Crystal & Symmetry & Method & V$_{zz}$ at the Fr nucleus [×10²¹ V/m²] & Asymmetry parameter of the electric field gradient at Fr & V$_{zz}$ at the Fe nucleus [×10²¹ V/m²] & Asymmetry parameter of the electric field gradient at Fe & V$_{zz}$ at the S nucleus [×10²¹ V/m²] & Asymmetry parameter of the electric field gradient at S \\
\hline
monoclinic FeFrS$_2$ & C2/c, no. 15 & r²SCAN+rVV10 & -7.89 & 0.99 & -1.71 & 0.41 & -4.68 & 0.14 \\